formula; symmetry; system; functional; remark; result
O(ads) on Rh(211) with an existing CO coverage of 9.4 nm⁻²; -; 1.07 nm² cell; optB88-vdW//rev-vdW-DF2; the same calculation in rev-vdW-DF2 missed its lab check on clean surfaces; "formation energy (reference species: H2O(g), H2(g)) 0.99 eV; adsorption energy relative to that on the clean surface (positive = destabilized) 0.96 eV"
non-crystalline In-Ga oxide of metal composition In:Ga = 1:5; -; "O atom (bonded to 1 In and 2 Ga; 3.04 Å from the defect) at interstitial H (charge -1; as H on metal; nearest metals Ga at 1.6 Å, Ga at 2.1 Å, In at 2.9 Å, Ga at 3.0 Å and Ga at 3.0 Å)"; HSE06 on r²SCAN geometries; "such values missed their lab check; a learned potential made the glass; usually not the lowest form at this charge"; oxygen-17 quadrupolar coupling C_Q 6.18 MHz
single Pb atom on a suspended 1T-PtSe2 monolayer containing a single Pt vacancy; -; -; rev-vdW-DF2 on r²SCAN+rVV10 geometries; "not checked against measurements; the atom pulls one of the sheet's from its place; leaving the opening costs more"; "out-of-plane diffusion barrier across the sheet from the top side, from the landing site 0.99 eV; energy barrier for penetration through the sheet from below, measured from the landing site 1.04 eV"
2H-MoTe2; -; Na_{i} center, in the growth that favours it most, with chemical potentials relative to the elements of -1.51 eV for Na; r²SCAN+rVV10 with HSE06 band edges; "a lower state may be missing; not checked against measurements"; "defect formation energy of the +1 charge state for EF at the valence band edge 0.78 eV; formation energy (EF = Eg/2) 1.38 eV"
W; Pm-3n; migration of the sulfur interstitial; r2SCAN meta-GGA; not checked against measurements; "Em (3D diffusion, without ZPE) 0.87 eV; ZPE-corrected migration barrier for 3D diffusion 0.84 eV"
β-Si3N4(0001) with 6.0 NH2 and 6.0 NH per nm²; -; band of the rock of NH2 bonded to Si (2 modes per cell) at the reacting site after the step N-H* + Mo(NtBu)2(NMe2)2 → N-Mo(NtBu)2(NMe2)* + HNMe2, 1.5 nm² cell; r²SCAN+rVV10; the product may have lower forms; weight of the assigned motion in the band 73 %
Ni3Si; Pm-3m; Mg_{Si} center, rich limits set by the pure elements or spontaneous vacancies, ignoring other compounds; optB86b-vdW on r²SCAN geometries; not checked against measurements; "solution energy of Mg under Ni-rich conditions, relative to bulk Mg -0.28 eV; solution energy of Mg under Si-rich conditions, relative to bulk Mg 1.53 eV"
bare RuAl(110); -; "C atom (bonded to 3 C and Ru; C-C 1.41 to 1.49 Å, C-Ru 2.28 Å) of intact adsorbed (2,4-dimethylpentadienyl)(ethylcyclopentadienyl)ruthenium, coverage 1.00 per nm²"; r²SCAN+rVV10; partly dissociated, with a bond stretched by over 18%; height h above the top non-H atom of the adsorbate-free slab 3.1 Å
Nd-doped polar orthorhombic ZrO2 (Pca2₁) with Nd on 6.25% of cation sites and charge-compensating vacancies on 1.56% of O sites; -; (001) film at 0% biaxial strain, one quasi-random Zr30Nd2O63 cell; r2SCAN meta-GGA; not checked against measurements; "orientationally averaged static dielectric constant, clamped cell 26.7; low-frequency dielectric constant along the growth direction at constant strain 29.6; average ion-clamped dielectric constant ε∞ 4.97; ε11^S (static, a = long axis) 22.3; ε22^S (static) 28.1; static k value along the polar c axis at fixed strain 29.6"
a-SiO2 surface with OH coverage of 4.1 nm⁻²; -; etch step (*O)3SiF + PF5(g) → (*O)2SiF2 + *OPF4 (PF5 breaking the Si-O back bond), at the Si that starts bonded to F at 1.58, O at 1.60, O at 1.61 and O at 1.63 Å, whose 1.60 Å bond breaks, 1.45 nm² cell; transition-state theory on rev-vdW-DF2//r²SCAN+rVV10; "r2SCAN+rVV10 missed its lab check on barriers; one patch of a glass that a learned potential made; one site of one small amorphous model; the reference surface relaxed to a lower form; the surface is metastable, as it has a lower form"; "log₁₀[r(1 Torr, 25 °C)/s⁻¹] for reaction from the gas phase (r per free site) -15.5; log₁₀[r(1 Torr, 250 °C)/s⁻¹] for reaction from the gas phase (r per free site) -9.0; log₁₀[r(1 Torr, 600 °C)/s⁻¹] for reaction from the gas phase (r per free site) -5.4; log10 of the rate constant in s⁻¹ for reaction from the adsorbed state at 25 °C -10.0; log10 of the rate constant in s⁻¹ for reaction from the adsorbed state at 250 °C -1.3; log10 of the rate constant in s⁻¹ for reaction from the adsorbed state at 600 °C 3.4"
ordered Hf0.5Zr0.5O2; Pc; nearest-neighbor Ga_{Hf}–W_{Hf} pair, polar orthorhombic phase, Hf and Zr in alternate (001) planes, charge 0, spin 1/2, about C1 symmetry, nucleus: Zr with 7 O at 2.02 to 2.32 Å, 3.46 Å from the atom with the most spin; r²SCAN on HSE06 geometries; -; net unpaired spin inside the atomic Voronoi polyhedron 0.005 electrons
amorphous In-Ga-Zn oxide (In:Ga:Zn = 3:1:1); -; "O atom (bonded to 3 In; 2.27 Å from the defect) at an O vacancy (charge +2; the missing O was bonded to 3 In and 1 Zn; nearest metals Zn at 2.1 Å, In at 2.3 Å, In at 2.4 Å, In at 2.6 Å and Ga at 3.8 Å)"; r2SCAN meta-GGA; "such values missed their lab check; a learned potential made the glass"; "oxygen-17 quadrupolar coupling C_Q 5.73 MHz; EFG asymmetry parameter η 0.84"
clean AlN(10-10); -; "O atom (bonded to C, and to Al of the surface; O-C 1.21 Å, O-surface Al 1.87 Å; one of 2 alike) of intact adsorbed Mo(CO)6, coverage 1.08 per nm²"; r²SCAN ΔSCF on r²SCAN+rVV10 geometries; "its lab check passed, but had no case like this; a bond of the surface opens"; O 1s BE (vs. E_vac of the adsorbate-free surface, one-point calibration to experiment) 538.05 eV
B2Ta; P6/mmm; nickel diffusion via vacancies, on Ta's site, paired with a vacancy of Ta; PBEsol on r²SCAN geometries; not checked against measurements; vacancy–solute binding energy, positive for attraction -0.01 eV
non-crystalline Ga-Zn oxide of metal composition Ga:Zn = 5:1; -; "Zn atom (bonded to 4 O; 2.83 Å from the defect) at an O vacancy (charge +2; the missing O was bonded to 2 Ga and 1 Zn; nearest metals Ga at 1.6 Å, Ga at 2.4 Å, Zn at 2.8 Å, Ga at 3.4 Å and Ga at 3.6 Å)"; r2SCAN meta-GGA; "such values missed their lab check; a learned potential made the glass"; "⁶⁷Zn NQCC (C_Q) 29.5 MHz; EFG asymmetry parameter η 0.21"
non-crystalline In-Zn oxide of metal composition In:Zn = 1:3; -; "Zn atom (bonded to 4 O; 3.70 Å from the defect) at an O vacancy holding one H (charge +1; as H on metal; the missing O was bonded to 1 In and 3 Zn; nearest metals Zn at 1.8 Å, In at 2.1 Å, Zn at 2.5 Å, Zn at 2.6 Å and Zn at 2.9 Å)"; LAK on r²SCAN geometries; "such values missed their lab check; a learned potential made the glass"; ⁶⁷Zn NQCC (C_Q) -23.3 MHz
amorphous In-Ga-Zn oxide (In:Ga:Zn = 1:4:1); -; "In atom (with a share of the trapped electrons; neighbours O at 2.09, 2.14, 2.31 and 2.47 Å; nearest metal Ga at 2.91 Å; 2.96 Å from the defect) at interstitial H (charge -1; as a hydroxyl; nearest metals Ga at 2.4 Å, In at 2.4 Å, Ga at 2.5 Å, Zn at 2.6 Å and Ga at 2.7 Å)"; HSE06 ΔSCF on r²SCAN geometries; "not checked against measurements; a learned potential made the glass; metals trap two of the electrons, and in HSE06 such forms are almost never as stable as charge +1; without the cell's charged background, about 0.2 eV higher per unit of positive charge"; indium 3d core-level binding energy minus its mean value in the film without defects -0.36 eV
Ru; P63/mmc; V at an Ru lattice site, (0001)⟨11-20⟩ edge dislocation,, Burgers vector 1/3⟨11-20⟩, line along ⟨1-100⟩, glide plane (0001), one defect per 9.3 Å of line; GGA-PBEsol; the same calculation in r2SCAN missed its lab check in other metals; defect–dislocation binding energy, positive for attraction 0.41 eV
AlP; F-43m; Zn_i at the 30° P-core Shockley partial, Burgers vector 1/6⟨112⟩, line along ⟨110⟩, glide plane (111), core structure: glide set, with its core atoms paired along the line, one defect per 15.5 Å of line; r2SCAN meta-GGA; not checked against measurements; (+2/0) transition level above the bulk valence band maximum for the defect in bulk material 1.44 eV
o-HfO2; Pca21; Y_{Hf} center, charge +1, spin 1, about C1 symmetry, nucleus: Hf with 7 O at 2.02 to 2.18 Å, 2.18 Å from the atom with the most spin; PBEsol on HSE06 geometries; "a lower, rearranged state exists; the defect's images may have set the spin's place; the electron may be partly the host's own"; net unpaired spin inside the atomic Voronoi polyhedron -0.015 electrons
h-BN; -; nearest-neighbor Be_{B}–N_{B} pair, at the measured lattice, charge 0, spin 1/2, about Cs symmetry, nucleus: N with 3 N at 1.34 to 1.40 Å, part of the defect and with the most spin; HSE06 hybrid DFT; -; "smallest-magnitude principal value of the ¹⁴N hyperfine tensor 5.25 MHz; principal component of A(¹⁴N) with the second-largest magnitude 5.34 MHz; A(¹⁴N) principal value (largest in magnitude) 99.5 MHz; core-polarization contribution to the ¹⁴N isotropic hyperfine coupling constant -32.7 MHz"
elementary step Rh(CH2CHCH2)(CO)2* → H* + Rh(CH2CCH2)(CO)2* on an Si-terminated MnP-type RhSi(011) slab (lattice setting b < a < c) carrying 12.6 preadsorbed Si per nm²; -; 1.58 nm² cell; harmonic transition-state theory on rev-vdW-DF2; "this method missed its lab check on clean surfaces' barriers; the barrier may be too high, as the path starts above the reactants' lowest state; the search may have missed a lower arrangement of the layer; may be too fast, as any rise to the separated fragments isn't counted"; log10 of the reaction probability per gas-surface collision at 300 °C -4.5
bare TiN(100); -; ordered monolayer of the alcohol C4H10O (R-OH → RO* + ½ H2, R = butyl), 3.2 molecules per nm², 2 per cell; optB88-vdW on rev-vdW-DF2 geometries; "this kind of calculation missed its lab check; such changes were mostly too negative; noisy by about 0.05 eV"; work function difference (coated minus uncoated) 0.06 eV
ordered Ga0.875Al0.125As; F-43m; H_{As} center, an ordered alloy, on the 16e site with 4 Ga neighbours at a mean 2.46 Å; DD-RSH-CAM; -; "max. stable charge state q 2 e; lowest stable defect charge state -2 e"